Calculated properties

Q: What does DFT (r2SCAN) give for CaY2Au6 [P6/mmm]?
A: The imaginary dielectric function ε2 (interband only) at 0.5 eV is 72, the imaginary dielectric function ε2 (interband only) at 0.75 eV is 37, the imaginary dielectric function ε2 (interband only) at 1 eV is 22, the imaginary dielectric function ε2 (interband only) at 1.25 eV is 17, the imaginary dielectric function ε2 (interband only) at 1.5 eV is 15 and the imaginary dielectric function ε2 (interband only) at 2 eV is 8.4.

Q: What does r2SCAN+rVV10 give for Ag2SbCl8 [No. 12]?
A: The imaginary dielectric function ε2 (interband only) at 0.5 eV is 0.03, the imaginary dielectric function ε2 (interband only) at 0.75 eV is 4.5, the imaginary dielectric function ε2 (interband only) at 1 eV is 9.7, the imaginary dielectric function ε2 (interband only) at 1.25 eV is 4.1, the imaginary dielectric function ε2 (interband only) at 1.5 eV is 1.6 and the imaginary dielectric function ε2 (interband only) at 2 eV is 1.8.

Task: estimate the DFT (r2SCAN) result for HfRh8 [No. 139].
Answer: imaginary dielectric function ε2 (interband only) at 3 eV 19 and imaginary dielectric function ε2 (interband only) at 5 eV 7.3

Task: estimate the DFT (r2SCAN) result for Hf3AlO [No. 63].
Answer: imaginary dielectric function ε2 (interband only) at 3 eV 13 and imaginary dielectric function ε2 (interband only) at 5 eV 7.1

Q: What does DFT (r2SCAN) give for Ni3Sn2Se2 [No. 166]?
A: The imaginary dielectric function ε2 (interband only) at 0.5 eV is 47, the imaginary dielectric function ε2 (interband only) at 0.75 eV is 30, the imaginary dielectric function ε2 (interband only) at 1 eV is 22, the imaginary dielectric function ε2 (interband only) at 1.25 eV is 24, the imaginary dielectric function ε2 (interband only) at 1.5 eV is 23 and the imaginary dielectric function ε2 (interband only) at 2 eV is 16.

Task: estimate the DFT (r2SCAN) result for Ni6Ga2B [No. 225].
Answer: imaginary dielectric function ε2 (interband only) at 3 eV 7.0 and imaginary dielectric function ε2 (interband only) at 5 eV 8.8

Task: estimate the DFT (r2SCAN) result for Hf3CuZn2 [No. 123].
Answer: imaginary dielectric function ε2 (interband only) at 0.5 eV 39, imaginary dielectric function ε2 (interband only) at 0.75 eV 33, imaginary dielectric function ε2 (interband only) at 1 eV 30, imaginary dielectric function ε2 (interband only) at 1.25 eV 26, imaginary dielectric function ε2 (interband only) at 1.5 eV 23 and imaginary dielectric function ε2 (interband only) at 2 eV 24

Q: What does DFT (r2SCAN) give for Y2Ir3CuAl4 [No. 115]?
A: The imaginary dielectric function ε2 (interband only) at 3 eV is 12 and the imaginary dielectric function ε2 (interband only) at 5 eV is 7.6.

Q: What does DFT (r2SCAN) give for Ca2AgZn16 [R3m]?
A: The imaginary dielectric function ε2 (interband only) at 3 eV is 13 and the imaginary dielectric function ε2 (interband only) at 5 eV is 4.1.

Q: What does DFT (r2SCAN) give for WCrCoIr [No. 47]?
A: The imaginary dielectric function ε2 (interband only) at 0.5 eV is 48, the imaginary dielectric function ε2 (interband only) at 0.75 eV is 44, the imaginary dielectric function ε2 (interband only) at 1 eV is 35, the imaginary dielectric function ε2 (interband only) at 1.25 eV is 33, the imaginary dielectric function ε2 (interband only) at 1.5 eV is 36 and the imaginary dielectric function ε2 (interband only) at 2 eV is 42.

Q: What does DFT (r2SCAN) give for Mg2FeRh4Sn [No. 123]?
A: The imaginary dielectric function ε2 (interband only) at 0.5 eV is 27, the imaginary dielectric function ε2 (interband only) at 0.75 eV is 27, the imaginary dielectric function ε2 (interband only) at 1 eV is 30, the imaginary dielectric function ε2 (interband only) at 1.25 eV is 27, the imaginary dielectric function ε2 (interband only) at 1.5 eV is 23 and the imaginary dielectric function ε2 (interband only) at 2 eV is 23.

Task: estimate the r2SCAN+rVV10 result for La6GeAs2Se3 [No. 12].
Answer: imaginary dielectric function ε2 (interband only) at 3 eV 7.2 and imaginary dielectric function ε2 (interband only) at 5 eV 7.9

Task: estimate the DFT (r2SCAN) result for LaHg2 [No. 191].
Answer: imaginary dielectric function ε2 (interband only) at 0.5 eV 35, imaginary dielectric function ε2 (interband only) at 0.75 eV 33, imaginary dielectric function ε2 (interband only) at 1 eV 34, imaginary dielectric function ε2 (interband only) at 1.25 eV 26, imaginary dielectric function ε2 (interband only) at 1.5 eV 25 and imaginary dielectric function ε2 (interband only) at 2 eV 16

Q: What does DFT (r2SCAN) give for Y4Pd15Sn [No. 123]?
A: The imaginary dielectric function ε2 (interband only) at 0.5 eV is 42, the imaginary dielectric function ε2 (interband only) at 0.75 eV is 25, the imaginary dielectric function ε2 (interband only) at 1 eV is 16, the imaginary dielectric function ε2 (interband only) at 1.25 eV is 13, the imaginary dielectric function ε2 (interband only) at 1.5 eV is 17 and the imaginary dielectric function ε2 (interband only) at 2 eV is 19.

Task: estimate the DFT (r2SCAN) result for SrMg2Ag4 [I4/mmm].
Answer: imaginary dielectric function ε2 (interband only) at 0.5 eV 37, imaginary dielectric function ε2 (interband only) at 0.75 eV 43, imaginary dielectric function ε2 (interband only) at 1 eV 46, imaginary dielectric function ε2 (interband only) at 1.25 eV 44, imaginary dielectric function ε2 (interband only) at 1.5 eV 27 and imaginary dielectric function ε2 (interband only) at 2 eV 8.9

Q: What does DFT (r2SCAN) give for Zr2Mo3Si4 [No. 14]?
A: The imaginary dielectric function ε2 (interband only) at 3 eV is 14 and the imaginary dielectric function ε2 (interband only) at 5 eV is 11.